Pb substituting for Ti in Ti2GaN in P63/mmc (1 in 16) was studied in HSE06, where its DOS near EF (about ±0.4 eV) equals 0.322 states/eV per atom.
Within r2SCAN+SOC, indium replacing hafnium in hafnium titanium telluride (HfTiTe4) in Imma (1 in 4) is found to have a DOS near EF (about ±0.4 eV) of 0.360 states/eV per atom.
Within PBEsol, Li substituting for Mg in MgZnGaAl2 in I4mm (1 in 5) is found to have a DOS near EF (about ±0.4 eV) of 0.234 states/eV per atom.
A neutral Ba vacancy in Ba2YAg3Bi4 in P-4m2 (30-atom cell) was studied in HSE03, where its DOS near EF (about ±0.4 eV) equals 0.258 states/eV per atom.
Within PBEsol, titanium vanadium oxide (TiV3O8) in Pm is found to have a DOS near EF (about ±0.4 eV) of 0.352 states/eV per atom, a spin polarization near EF of 73.79 % and a largest local spin magnetic moment μ_spin of 0.842 μ_B.
Within PBEsol, rhodium replacing cobalt (site 1 of 2) in Sc4FeCo3 intermetallic in I4/mmm (1 in 12) is found to have a DOS near EF (about ±0.4 eV) of 0.794 states/eV per atom.
Within HSE06, Ca2Pd3AgSb4 in C222 is found to have a DOS near EF (about ±0.4 eV) of 0.328 states/eV per atom.
Within HSE12s, bismuth replacing tantalum in tantalum molybdenum sulfide (TaMoS4) in R3m (1 in 4) is found to have a DOS near EF (about ±0.4 eV) of 0.145 states/eV per atom.
Sc2ZnAl in P4/mmm was studied in LDA, where its DOS near EF (about ±0.4 eV) equals 0.629 states/eV per atom.
Within PBEsol, zinc replacing nickel in strontium copper nickel phosphide (SrCuNiP2) in I-4m2 (1 in 5) is found to have a DOS near EF (about ±0.4 eV) of 0.288 states/eV per atom.
Antimony replacing chromium in Nb6MoCr intermetallic in I4/mmm (1 in 4) was studied in r2SCAN+rVV10, where its DOS near EF (about ±0.4 eV) equals 1.002 states/eV per atom.
ScTiAl6 intermetallic in P4/mmm was studied in TM, where its DOS near EF (about ±0.4 eV) equals 0.420 states/eV per atom.
Neutral titanium on the nickel site in Al2Cu2NiPtTi2 in P-4m2 (32-atom cell) was studied in r²SCAN (remark: doubtful), where its DOS near EF (about ±0.4 eV) equals 0.479 states/eV per atom, its total magnetic moment per cell equals 3.59 μ_B and its largest local spin magnetic moment μ_spin equals 1.263 μ_B.
A neutral palladium monovacancy (site 1 of 4) in Ta2CrPd9 intermetallic in P4/mmm (24-atom cell) was studied in PBEsol, where its DOS near EF (about ±0.4 eV) equals 0.606 states/eV per atom, its spin polarization near EF equals 47.79 %, its total magnetic moment per cell equals 8.68 μ_B and its largest local spin magnetic moment μ_spin equals 3.682 μ_B.
Scandium replacing titanium (3-fold site) in hafnium titanium aluminum carbide (Hf2Ti3Al2C3) in R-3m (1 in 12) was studied in r2SCAN+SOC, where its DOS near EF (about ±0.4 eV) equals 0.318 states/eV per atom.
Mercury replacing gold (10-fold site) in PdAu6 intermetallic in P4/mmm (1 in 24) was studied in PBEsol, where its DOS near EF (about ±0.4 eV) equals 0.304 states/eV per atom.